PBE run on LiNbO3-type lithium tantalate (11-20), film 10.4 angstroms in thickness finished: surface energy per unit area = 1.11 J m-2
PBEsol run on hexagonal MnCo (11-20) (P-6m2), film 7.3 angstroms in thickness (remark: doubtful) finished: E_vac − E_F = 4.54 eV
PBEsol run on orthorhombic Ti2TaNi3Ge3 (Amm2) finished: density of states within about 0.4 eV of the Fermi energy = 0.653 states/eV per atom
PBE+D3(BJ) run on monoclinic Li2Mo6P3Cl3 (Pm) finished: calculated energy separation between the highest filled and lowest empty states = 0.119 eV
r2SCAN run on Zr3Ta2C5 (C2/m), neutral Zr vacancy (site 2 of 2), 30-atom cell finished: average outward displacement of the defect's nearest neighbors = 0.081 Å, maximum displacement of a host atom from its unrelaxed position = 0.082 Å
r2SCAN run on orthorhombic TiIrSi2 (110) (Pmc21), film 8.9 angstroms in thickness finished: E_vac − E_F = 4.74 eV
PBE+D3(BJ) run on orthorhombic Hg2GeO4 (Fddd), nanosheet, 2 ML finished: average nearest-neighbor distance = 1.858 Å, thickness d from the bottommost to the topmost atom = 5.135 Å, average layer spacing d_avg = 3.171 Å
HSE06@PBE run on GaAlB2N4 (P3m1), neutral B-on-Ga antisite, 32-atom cell finished: calculated maximum bandgap in the neighbourhood of the Fermi energy = 4.918 eV, calculated energy separation between the highest filled and lowest empty states = 4.918 eV
RPBE run on alpha-tin monoxide (remark: doubtful: the gap is so narrow that the bands may be crossed or inverted) finished: calculated smallest direct gap = 1.982 eV; vs expt.: smallest direct gap = 2.27 eV
LDA run on Mg3ICl5 (P31m), neutral Cl interstitial, 27-atom cell, from the pure elements (remark: doubtful: it includes the strain energy of another functional's geometry) finished: E_form = 1.25 eV
rev-vdW-DF2 run on monoclinic WMo3O12 (Cm) (remark: doubtful) finished: hole effective mass m_h* harmonically averaged over directions = 1.789 m0
r2SCAN run on AgCoGaO3 (Pmn21) finished: magnetic moment = 0.51 μB/atom
PBEsol run on tetragonal Si5GeN8 (I-4) finished: formation enthalpy = -0.96 eV atom⁻¹
optB86b-vdW run on rhombohedral TiPS3 (R-3), nanosheet, 3 ML (remark: doubtful) finished: highest spin magnetic moment among all atomic sites = 0.544 Bohr magnetons
r2SCAN+D3(BJ) run on trigonal HfZrTi2Se8 (P3m1), P on the Se site (P_Se) (site 5 of 8), 12.5% P-doped finished: density of states within about 0.4 eV of the Fermi energy = 0.242 states/eV per atom
r2SCAN+D3(BJ) run on monoclinic La3LuO6 (010) (Cm), film 7.7 angstroms in thickness finished: electron affinity χ = 0.99 eV